Calculated properties

| Crystal | Symmetry | System | Method | Result |
|---|---|---|---|---|
| tetragonal In$_{3}$AgPt$_{12}$ | P4/mmm, No. 123 | - | r2SCAN meta-GGA | Pt–Ag nearest-neighbor distance 2.81 Å; d$_{NN}$(Pt–Pt) 2.81 Å; Pt–In nearest-neighbor distance 2.82 Å |
| Ca2IrAgC | P4/mmm | 193Ir Mössbauer spectrum | r2SCAN meta-GGA | Ir isomer shift δ (vs. Ir metal) 1.69 mm/s |
| Ca4ScNb3N8 | R-3m | - | r2SCAN meta-GGA | reflectivity for light of wavelength 450 nm 33 %; reflectivity for light of wavelength 550 nm 27 %; reflectivity for light of wavelength 633 nm 17 %; reflectivity for light of wavelength 650 nm 16 % |
| monoclinic Zn$_{4}$AgPd | C2/m, No. 12 | - | r2SCAN meta-GGA | wavelength of the dip in R(λ) 400 nm; minimum reflectance of the dip 49 % |